Within r²SCAN+rVV10, Li2PuCl8 (space group C2/m) is found to have a magnetic moment of 0.36 μB per atom.
LiNbO3-type MnTiO3 was studied in r²SCAN+U, where its magnetic moment equals 0.00 μB per atom.
Within DFT (r2SCAN), tetragonal LaCrFeC2 (space group I-4m2) is found to have a magnetic moment of 0.54 μB per atom.
tetragonal BaHg2F8 (space group I422) was studied in DFT (r2SCAN), where its magnetic moment equals 0.00 μB per atom.
Ba8Ga2Ge (space group C2/m) was studied in DFT (r2SCAN), where its magnetic moment equals 0.17 μB per atom.
Within DFT (r2SCAN), CoAu2Sn6 (space group P21/c) is found to have a magnetic moment of 0.00 μB per atom.
Within DFT (r2SCAN), YScGe (space group P-62m) is found to have a magnetic moment of 0.66 μB per atom.
rhombohedral Mo7Cr (space group R-3m) was studied in DFT (r2SCAN), where its magnetic moment equals 0.00 μB per atom.
tetragonal CrTiIrO6 (space group P42nm) was studied in r²SCAN+U, where its magnetic moment equals 0.11 μB per atom.
tetragonal Cr2NiRh9 (space group P4/mmm) was studied in DFT (r2SCAN), where its magnetic moment equals 0.14 μB per atom.
Within r²SCAN+rVV10, CsInUTe3 (space group P21/m) is found to have a magnetic moment of 0.42 μB per atom.
V2Co3Pt4 (space group C2/m) was studied in DFT (r2SCAN), where its magnetic moment equals 0.46 μB per atom.